First-principles data

Crystal	Space group	System	Functional	Remark	Result
m-HfO2	-	As on the O site (As_O), on O bonded to 4 Hf at 2.20 Å on average, magnetization 0 μB per cell at charge +3 and 1 μB per cell at charge +2, not the lowest-energy form at charge +2	r²SCAN	it has rearranged away from the named sites; one charge is never the lowest (negative U); this method missed its lab check	(3+/2+) defect level above the top of the valence band 2.93 eV; (3+/2+) defect level below the bottom of the conduction band 1.66 eV
orthorhombic RhSi	Pnma	free-standing (001) slab, 0.64 nm thick,, 8 atomic layers thick, Si surface and Rh subsurface layers on each side, 0.93 Å apart before relaxation	r²SCAN	-	N(EF) 0.504 states/(eV atom)
cubic Si	Fd-3m	S interstitial at the interstitial-type Frank partial dislocation, Burgers vector 1/3⟨111⟩, line along ⟨110⟩, fault plane (111), core structure: 5/7 ring, with every atom fourfold, one defect per 15.4 Å of line	HSE06 on r²SCAN geometries	not checked against measurements	lowest-formation-energy charge state in the dislocation core, EF at midgap 0.00 e; ground-state charge of the defect in bulk material away from the dislocation, EF at the middle of the band gap 0.00 e
α-quartz SiO2(0001) with 9.7 geminal silanols per nm²	-	W atom (in C12H31N4W; bonded to 4 N, and to O of the surface) of reacted W(NtBu)2(NMe2)2 (turned into C12H31N4W (with H from the slab, on O)), coverage 0.70 per nm²	PBEsol ΔSCF on r²SCAN+rVV10 geometries	its lab check passed, but had no case like this; its calibration, in a metal, may not carry over; other products may be lower; less sure for a transition metal in a compound	W 4f7/2 binding energy (referenced to the vacuum level of the adsorbate-free surface, calibrated to one measured line) 38.32 eV
dissociative electron attachment to gas-phase RuCl2(CO)4 yielding RuCl(CO)4⁻ + Cl	-	-	ωB97M-V//ωB97X-D3(BJ)	not checked against measurements	reaction threshold energy from thermochemistry at 0 K 0.56 eV
amorphous InGaZnO4 of low density (4.75 g/cm³)	-	O atom (bonded to 1 Ga and 2 Zn; 2.95 Å from the defect) at an O vacancy holding two H (charge 0; as two H on metals; the missing O was bonded to 1 In and 3 Zn; nearest metals Zn at 1.9 Å, In at 2.0 Å, Zn at 2.1 Å, Zn at 2.9 Å and Zn at 3.1 Å)	HSE06 on r²SCAN geometries	such values missed their lab check; a learned potential made the glass	¹⁷O quadrupole coupling constant (C_Q) 4.28 MHz
silicon (space group Fd-3m) substitutionally doped with antimony to 2.3×10²⁰ atoms/cm³ (0.463 atomic percent)	-	neutral dopants in a periodic supercell, undoped r2SCAN lattice parameters, without SOC	r²SCAN	the same calculation in HSE06 missed its lab check	Fermi level position with respect to the valence band edge (EF − Ev) 0.888 eV; electron Drude effective mass 0.312 m_0; ħω_p 1.01 eV
SiH3OC(CF3)(CHC(CF3)(O))* → hfac* + SiH3* on Cu(111)	-	hfac: hexafluoroacetylacetonate	r²SCAN+rVV10//rev-vdW-DF2	the same calculation in rev-vdW-DF2 missed its lab check; it probably has a faster way to split	activation energy from the adsorbed reactant 0.59 eV; apparent activation energy relative to the gas-phase reactant -0.90 eV
tetragonal Pd5SnSi	P4/mmm	r²SCAN geometry	LAK + Boltzmann transport with a constant mean free path	the same calculation in r2SCAN missed its lab check	ordinary RH at 295 K (H ∥ a, low-field limit, negative if electron-like) 4.45 ×10⁻¹⁰ m³/C; ordinary Hall resistivity per unit field ρH/B at 295 K for weak B along c (negative for electron-like conduction) 2.50 ×10⁻¹⁰ m³/C; 295 K ordinary Hall coeff. (low field, avg. over directions, − for electrons, + for holes) 3.80 ×10⁻¹⁰ m³/C
SiC	P63mc	double Shockley stacking fault (6,2) on (0001), 4H polytype, Zhdanov numbers counted towards the Si face, with 10×10²⁰ free electrons per cm³	PBEsol on r²SCAN geometries	not checked against measurements	fault energy per unit area -172 mJ/m²
gaseous Co(SiCl3)	-	name: (trichlorosilyl)cobalt	ωB97M-V without VV10//ωB97X-D3(BJ)	not checked against measurements	orientationally averaged static electronic polarizability 15.1 Å^3
gas-phase dissociation Hf(iPr)Cl3 → HfCl3 + iPr	-	-	ωB97M-V//ωB97X-D3(BJ)	not checked against measurements	bond cleavage energy at 0 K 3.04 eV
amorphous In-Ga-Zn oxide (In:Ga:Zn = 1:1:4)	-	12 In atoms, defect-free, quenched sample 4	LAK on r²SCAN geometries	such values missed their lab check, which had only other elements; a learned potential made the glass	mean absolute ¹¹⁵In quadrupolar coupling constant C_Q over all sites 200 MHz; ¹¹⁵In QCC C_Q (mean magnitude over the 5 atoms with an oxygen coordination number of 5) 222 MHz; ¹¹⁵In QCC C_Q (mean magnitude over the 7 atoms with an oxygen coordination number of 6) 185 MHz
electron-induced heterolytic cleavage GeHBr3 → GeHBr2⁺ + Br⁻ in the gas phase	-	-	CCSD(T)//ωB97X-D3(BJ)	not checked against measurements	reaction threshold energy from thermochemistry at 0 K 7.93 eV
gaseous SiHF3	-	-	PBE0-D3(BJ)	-	Si-L bond length (L bound through H) 1.460 Å; Si-L bond length (L bound through F) 1.573 Å; central Si atomic charge from intrinsic atomic orbitals 1.83 e; Bader partial charge on the Si centre 3.20 e
H atom in an interstitial position near the boundary between nitrided SiO2 and 4H-SiC polar faces	-	4.9 Å into the 4H-SiC from interface 1, the Si face, (0001), of 4H-SiC against nitrided SiO2, bonded to 1 C + 1 Si at charge +1, bonded to 4 Si at charge -1	HISS	one site in one model; its depth differs with its charge; the same calculation in HSE06 missed its lab check	effective Hubbard correlation energy U of the defect at charge 0 -1.27 eV
ZrO2:Y,F (P21/c monoclinic) with 12.5% cation-site Y and 6.25% anion-site F	-	stress-free, Zr28Y4O60F4 SQS supercell, one configuration	r²SCAN+rVV10	-	average QTAIM atomic charge of Y 2.25 e; average QTAIM atomic charge of Zr 2.68 e; average QTAIM atomic charge of O -1.35 e; average QTAIM atomic charge of F -0.81 e
amorphous In-Ga-Zn oxide (In:Ga:Zn = 2:1:2)	-	O atom (bonded to 2 In and 1 Zn; 3.95 Å from the defect) at an O vacancy (charge +2; the missing O was bonded to 2 In and 1 Zn; nearest metals In at 2.3 Å, In at 2.4 Å, Zn at 2.8 Å, In at 2.8 Å and In at 3.1 Å)	LAK on r²SCAN geometries	such values missed their lab check; a learned potential made the glass	¹⁷O quadrupole coupling constant (C_Q) 3.67 MHz
formation of Al(Cp)* and CH3CH(CH2)CH3* from Al(CH3CH(CH2)CH3)(Cp)* over the mixed Al/Ir-terminated (110) facet of IrAl	-	-	r²SCAN+rVV10//rev-vdW-DF2	the same calculation in rev-vdW-DF2 missed its lab check; no saddle, as the path falls straight to the products	activation energy along the proposed path, from the adsorbed reactant 1.39 eV
hexagonal Re	P63/mmc	I2 stacking fault on (0001), biaxially compressed by 2% in the plane	RPBE on r²SCAN geometries	not checked against measurements	fault energy per unit area 205 mJ/m²
gas-phase reaction WCl5 + H2O → WCl4(OH) + HCl	-	-	PBE0-D3(BJ)	not checked against measurements; spin-orbit coupling is treated only roughly	heat of reaction at 298 K (ΔH, negative if exothermic) -6.0 kJ mol⁻¹; ΔS_rxn at 298 K and 1 bar 8 J/(mol K)
solid Ga(iPr-amd)3	-	molecular crystal, space group R3, 1 formula unit per primitive cell, hypothetical packing copied from the In analogue, an ordered model of a disordered crystal	rev-vdW-DF2	this method missed its lab check on differences between like compounds	zero-point energy difference (gas − solid) -3.5 kJ mol⁻¹
reaction Ir(MeCp)(cod)(g) + 75/2 H2O2(g) → Ir(s) + 14 CO2(g) + 47 H2O(g)	-	cod: 1,5-cyclooctadiene	ωB97M-V with measured sublimation enthalpies	this method missed its lab check	reaction enthalpy ΔH at T = 298 K -122.20 eV
(O2)_i in a-InZnO (In:Zn = 1:1)	-	at a site beside a void where it rests at charge 0 as a triplet O2 molecule, with O bonded to Zn at 2.39 Å, and O bonded to Zn at 2.46 Å	r²SCAN	a learned potential made the glass; not checked against measurements, and a related check on crystals missed; one site in one model; includes a lasting rearrangement of the glass	(0/2-) defect level below the bottom of the conduction band 0.25 eV; (-/2-) defect level below the bottom of the conduction band 0.20 eV